Compound & Symmetry & Theory & Result & experiment \\
\hline
LiTlMoO$_{4}$ & P6$_{3}$ & r2SCAN & O Bader charge -1.11 e & - \\
K$_{2}$GeO$_{2}$F$_{2}$ & I4/mmm & r2SCAN & enthalpy of formation -2.3 eV/atom & - \\
NdZn$_{2}$Si$_{2}$ & I4/mmm & r2SCAN & volumetric mass density 6.08 g/cm³; formation energy ΔE$_{cp}$ relative to the most competing phases 62 meV per atom; density of states at the Fermi energy 0.33 per eV per atom & - \\
LiMnNiSi & P4/nmm & r2SCAN & total magnetic moment per atom 1.0 Bohr magnetons per atom & - \\
SrCaSi & F$\bar{4}$3m & r2SCAN+rVV10 & volumetric mass density 2.58 g/cm³; formation energy ΔE$_{cp}$ relative to the most competing phases 74 meV per atom; crystal binding energy relative to isolated atoms 3.48 eV/atom & - \\
HfAl$_{2}$ & P6/mmm & r2SCAN & volumetric mass density 7.39 g/cm³; crystal binding energy relative to isolated atoms 4.90 eV/atom; density of states at the Fermi energy 0.39 per eV per atom & HfAl2 (P63/mmc): density 7.532 g/cm³ (X-ray) \\
Ag$_{3}$SbS$_{4}$ & I$\bar{4}$2m & r2SCAN & enthalpy of formation -0.2 eV/atom & - \\
brannerite (UTi$_{2}$O$_{6}$) & - & r2SCAN & volumetric mass density 6.34 g/cm³; formation energy ΔE$_{cp}$ relative to the most competing phases -13 meV per atom; crystal binding energy relative to isolated atoms 7.00 eV/atom & density 6.35 g/cm³ (brannerite, single crystal) \\